H2* → 2 H* on ethylbenzene-precovered Mo(321) (1.8 PhEt nm⁻²), 1.67 nm² cell, PhEt: ethylbenzene
functional: r²SCAN+rVV10//rev-vdW-DF2
remark: the same calculation in rev-vdW-DF2 missed its lab check on clean surfaces' barriers; the clean surface's cell may differ in width
energy of the transition state less that on the clean surface, both relative to the gas: 0.14 eV

reaction Ru(CH2CHCHCH2)(PhEt)* + O* → Ru(CH2CHCCH2)(PhEt)* + OH* on Ru(10-15) precovered with 5.9 O per nm², 1.69 nm² cell, PhEt: ethylbenzene
functional: r²SCAN+rVV10//rev-vdW-DF2
remark: the same calculation in rev-vdW-DF2 missed its lab check on clean surfaces' barriers; the layer rearranges into a higher form than its reference, and a lower one may exist; the search may have missed a lower arrangement of the layer; the clean surface's cell may differ in width
energy of the transition state less that on the clean surface, both relative to the gas: 2.09 eV